Simulation summary

When gaseous ReO3(OH) (name: hydroxotrioxorhenium) is calculated with ωB97M-V//ωB97X-D3(BJ) (remark: not checked against measurements), the vertical ionization energy is 12.05 eV, the ionization energy (adiabatic) is 11.60 eV and the adiabatic electron affinity (AEA) is 1.72 eV.

When gaseous Hf(NH2)(NMe2)3 (name: amidotris(dimethylamido)hafnium) is calculated with B2GP-PLYP-D3(BJ)//ωB97X-D3(BJ) (remark: not checked against measurements), the vertical ionization energy is 7.60 eV and the ionization energy (adiabatic) is 6.95 eV.

We ran B2GP-PLYP-D3(BJ)//ωB97X-D3(BJ) on gaseous CHFBrI (name: bromofluoroiodomethane) and found that its vertical ionization energy is 9.82 eV.

We ran PBE0-D3(BJ)//ωB97X-D3(BJ) on gaseous Ga(OAc) (name: (acetato)gallium) (remark: not checked against measurements) and found that its vertical ionization energy is 9.08 eV and its ionization energy (adiabatic) is 8.84 eV.

We ran r2SCAN-D4//ωB97X-D3(BJ) on gaseous InMe2(tBu) (name: (tert-butyl)dimethylindium) (remark: not checked against measurements) and found that its vertical ionization energy is 7.64 eV, its ionization energy (adiabatic) is 6.74 eV, its adiabatic electron affinity (AEA) is 0.55 eV and its anion vertical detachment energy is 1.17 eV.

We ran r2SCAN-D4//ωB97X-D3(BJ) on gaseous MoOCl (name: chlorooxomolybdenum) (remark: not checked against measurements) and found that its vertical ionization energy is 8.55 eV, its ionization energy (adiabatic) is 8.37 eV and its vertical electron affinity (VEA) is 1.21 eV.

We ran B2GP-PLYP-D3(BJ)//ωB97X-D3(BJ) on gaseous Si(allyl)F3 (name: (allyl)trifluorosilane) (remark: not checked against measurements) and found that its vertical ionization energy is 10.08 eV and its ionization energy (adiabatic) is 9.51 eV.

We ran PBE0-D3(BJ)//ωB97X-D3(BJ) on gaseous BMe(NEt2) (name: (diethylamido)(methyl)boron) (remark: not checked against measurements) and found that its vertical ionization energy is 6.88 eV and its ionization energy (adiabatic) is 5.46 eV.